DFT results

## amorphous oxide with a metal composition of In:Ga:Zn = 2:1:2, O atom (neighbours Zn at 1.97 Å (which has 4 O), Zn at 2.04 Å (5 O), In at 2.11 Å (5 O), In at 2.18 Å (6 O)), defect-free, quenched sample 4, 1 eV broadening, energy scale calibrated to ZnO's measured peak
LAK with a full core hole on r²SCAN geometries results
remark: such values missed their lab check; a learned potential made the glass
oxygen K-edge XAS onset (0.25 Mb cross-section threshold): 532.05 eV
center of gravity of the O K-edge absorption from 528 to 548 eV: 538.49 eV
1st peak energy in O K-XANES (of 3 peaks): 534.1 eV
position of the 2nd of 3 oxygen K-edge absorption peaks: 538.4 eV
energy of the 3rd of 3 peaks in the O K-edge XAS spectrum: 541.5 eV

## amorphous In$_2$O$_3$ (a-In$_2$O$_3$), O atom (neighbours In at 2.12 Å (which has 6 O), In at 2.12 Å (5 O), In at 2.19 Å (5 O)), defect-free, quenched sample 1, 1 eV broadening, energy scale calibrated to ZnO's measured peak
r²SCAN with a full core hole results
remark: such values missed their lab check; a learned potential made the glass
oxygen K-edge XAS onset (0.25 Mb cross-section threshold): 531.25 eV
center of gravity of the O K-edge absorption from 528 to 548 eV: 538.06 eV
1st peak energy in O K-XANES (of 2 peaks): 533.3 eV
position of the 2nd of 2 oxygen K-edge absorption peaks: 538.4 eV

## a-InGaZnO$_4$ at a low density of 5.53 g/cm³, O atom (neighbours Ga at 1.82 Å (which has 4 O), Ga at 1.86 Å (5 O), Zn at 2.07 Å (5 O)), defect-free, quenched sample 2, 1 eV broadening, energy scale calibrated to ZnO's measured peak
r²SCAN with a full core hole results
remark: such values missed their lab check; a learned potential made the glass
oxygen K-edge XAS onset (0.25 Mb cross-section threshold): 532.37 eV
center of gravity of the O K-edge absorption from 528 to 548 eV: 538.85 eV
1st peak energy in O K-XANES (of 2 peaks): 535.2 eV
position of the 2nd of 2 oxygen K-edge absorption peaks: 542.6 eV

## amorphous Ga$_2$O$_3$ (a-Ga$_2$O$_3$), O atom (neighbours Ga at 1.86 Å (which has 4 O), Ga at 1.89 Å (5 O), Ga at 1.94 Å (5 O)), defect-free, quenched sample 1, 1 eV broadening, energy scale calibrated to ZnO's measured peak
r²SCAN with half a core hole results
remark: such values missed their lab check; a learned potential made the glass
oxygen K-edge XAS onset (0.25 Mb cross-section threshold): 533.33 eV
center of gravity of the O K-edge absorption from 528 to 548 eV: 539.26 eV
1st peak energy in O K-XANES (of 3 peaks): 535.5 eV
position of the 2nd of 3 oxygen K-edge absorption peaks: 538.2 eV
energy of the 3rd of 3 peaks in the O K-edge XAS spectrum: 544.8 eV

## amorphous In-Ga-Zn oxide (In:Ga:Zn = 10:1:1), O atom (neighbours Ga at 1.84 Å (which has 4 O), In at 2.08 Å (5 O), In at 2.13 Å (5 O)), defect-free, quenched sample 1, 1 eV broadening, energy scale calibrated to ZnO's measured peak
r²SCAN with half a core hole results
remark: such values missed their lab check; a learned potential made the glass
oxygen K-edge XAS onset (0.25 Mb cross-section threshold): 531.58 eV
center of gravity of the O K-edge absorption from 528 to 548 eV: 538.75 eV
1st peak energy in O K-XANES (of 2 peaks): 534.9 eV
position of the 2nd of 2 oxygen K-edge absorption peaks: 539.9 eV

## amorphous oxide with a metal composition of In:Ga:Zn = 1:2:1, O atom (neighbours Ga at 1.84 Å (which has 5 O), Ga at 1.87 Å (5 O), In at 2.08 Å (5 O)), defect-free, quenched sample 3, 1 eV broadening, energy scale calibrated to ZnO's measured peak
r²SCAN with half a core hole results
remark: such values missed their lab check; a learned potential made the glass
oxygen K-edge XAS onset (0.25 Mb cross-section threshold): 532.42 eV
center of gravity of the O K-edge absorption from 528 to 548 eV: 539.37 eV
1st peak energy in O K-XANES (of 4 peaks): 534.7 eV
position of the 2nd of 4 oxygen K-edge absorption peaks: 538.1 eV
energy of the 3rd of 4 peaks in the O K-edge XAS spectrum: 540.2 eV
O K-edge XAS peak position (4th of 4 peaks): 542.7 eV

## amorphous In-Ga-Zn oxide (In:Ga:Zn = 2:1:1), O atom (neighbours In at 2.15 Å (which has 6 O), In at 2.19 Å (6 O), In at 2.25 Å (6 O), In at 2.27 Å (6 O)), defect-free, quenched sample 3, 1 eV broadening, energy scale calibrated to ZnO's measured peak
r²SCAN with a full core hole results
remark: such values missed their lab check; a learned potential made the glass
oxygen K-edge XAS onset (0.25 Mb cross-section threshold): 531.43 eV
center of gravity of the O K-edge absorption from 528 to 548 eV: 538.24 eV
1st peak energy in O K-XANES (of 3 peaks): 533.4 eV
position of the 2nd of 3 oxygen K-edge absorption peaks: 538.7 eV
energy of the 3rd of 3 peaks in the O K-edge XAS spectrum: 546.9 eV

## amorphous In-Ga-Zn oxide (In:Ga:Zn = 1:1:2), O atom (neighbours Ga at 1.82 Å (which has 4 O), Zn at 1.93 Å (4 O), In at 2.29 Å (6 O)), defect-free, quenched sample 4, 1 eV broadening, energy scale calibrated to ZnO's measured peak
r²SCAN with a full core hole results
remark: such values missed their lab check; a learned potential made the glass
oxygen K-edge XAS onset (0.25 Mb cross-section threshold): 531.73 eV
center of gravity of the O K-edge absorption from 528 to 548 eV: 538.27 eV
1st peak energy in O K-XANES (of 2 peaks): 533.9 eV
position of the 2nd of 2 oxygen K-edge absorption peaks: 545.6 eV